First-principles data

Task: estimate the PBEsol result for V2TaNbO8 (space group Imm2) (spins ferromagnetic).
Answer: total magnetic moment per atom 0.33 μB/atom

Task: estimate the PBEsol result for CdCrSTe (space group #156) (+1% strain along [11̄00], no Poisson relaxation).
Answer: total magnetic moment per atom 0.87 μB/atom

Task: estimate the PBEsol result for FeB (space group #63).
Answer: total magnetic moment per atom 0.57 μB/atom
When FeB (Pnma) is measured, the saturation moment per atom is 0.56 μB (extrapolated to 0 K).

Q: What does PBE+U give for VRbF₅ (space group #26)?
A: The total magnetic moment per atom is 0.00 μB/atom.

Q: What does r²SCAN give for CoRu₂Mn (space group #156)?
A: The total magnetic moment per atom is 0.99 μB/atom.

Task: estimate the PBE+U result for FeMnOS (space group #160).
Answer: total magnetic moment per atom 2.17 μB/atom

Q: What does PW91 give for Mn4N (space group Pm-3m) (remark: doubtful)?
A: The total magnetic moment per atom is 0.31 μB/atom.
Experimentally, it has a saturation moment per atom of 0.2 μB.

Task: estimate the PBE result for VWO₄ (space group #14).
Answer: total magnetic moment per atom 0.39 μB/atom

Task: estimate the PBEsol result for RuZrN₂ (space group #123).
Answer: total magnetic moment per atom 0.12 μB/atom

Task: estimate the r²SCAN result for WVO₅ (space group #62).
Answer: total magnetic moment per atom 0.14 μB/atom

Task: estimate the vdW-DF-cx result for V₂TiHfO₈ (space group #21).
Answer: total magnetic moment per atom 0.16 μB/atom

Task: estimate the PBE+U result for Ni₂Ca₃O₅ (space group #8).
Answer: total magnetic moment per atom 0.31 μB/atom

Q: What does PBE give for Co3NiSn2 (space group Amm2)?
A: The total magnetic moment per atom is 0.44 μB/atom.

Task: estimate the PBE result for SnAlPr (space group #109) (under biaxial strain of +3% in the (001) plane, other dimensions fixed).
Answer: total magnetic moment per atom 0.82 μB/atom

Task: estimate the r²SCAN result for AlNiLa₂O₆ (space group #12).
Answer: total magnetic moment per atom 0.10 μB/atom

Task: estimate the PBE result for VOF (space group R-3m).
Answer: total magnetic moment per atom 0.67 μB/atom

Task: estimate the PBEsol result for NbVO₄ (space group #65) (same cell size and shape as TaNbO₄).
Answer: total magnetic moment per atom 0.28 μB/atom

Q: What does WC give for Mn₂P (space group #189) (ferromagnetic)?
A: The total magnetic moment per atom is 1.11 μB/atom.

Q: What does AM05 give for SnMnLa₂O₆ (space group #12)?
A: The total magnetic moment per atom is 0.50 μB/atom.

Q: What does HSE06 give for a sheet of MnNi2Cl6?
A: The total magnetic moment per atom is 1.00 μB/atom.

Task: estimate the PBE result for Co2Cu3 (space group R-3m) (+1% biaxial strain in the (0001) plane, other dimensions held).
Answer: total magnetic moment per atom 0.64 μB/atom

Q: What does LDA give for CoMo₃ (space group #223)?
A: The total magnetic moment per atom is 0.19 μB/atom.

Q: What does PBEsol give for VTiNb₂Se₈ (space group #12)?
A: The total magnetic moment per atom is 0.18 μB/atom.

Q: What does r²SCAN give for Rh₂NiF₈ (space group #14)?
A: The total magnetic moment per atom is 0.18 μB/atom.

Task: estimate the HSEsol result for Cr₂NaKSe₄ (space group #12) (ferromagnetic).
Answer: total magnetic moment per atom 0.75 μB/atom

Task: estimate the LDA+U result for MnCd₄Te₅ (space group #44).
Answer: total magnetic moment per atom 0.50 μB/atom

Q: What does LDA give for VNCl (space group #65) (pressurized to 4 GPa)?
A: The total magnetic moment per atom is 0.13 μB/atom.

Q: What does PBE+D3(BJ) give for WVS₂Se₂ (space group #156) (same cell size and shape as TaWS₂Se₂)?
A: The total magnetic moment per atom is 0.14 μB/atom.

Task: estimate the r²SCAN result for Pb2CoTeO6 (space group P21/c).
Answer: total magnetic moment per atom 0.00 μB/atom

Task: estimate the LAK result for NbRuBa₂O₆ (space group #123) (+1% [110] uniaxial strain).
Answer: total magnetic moment per atom 0.11 μB/atom

Q: What does PBE give for SmY2O4Cl (space group P4/mmm) (at 3 GPa)?
A: The total magnetic moment per atom is 0.62 μB/atom.

Task: estimate the PBEsol result for CrZr₂HfF₁₂ (space group #166) (biaxially strained by +2.4% in the (0001) plane) (remark: doubtful).
Answer: total magnetic moment per atom 0.28 μB/atom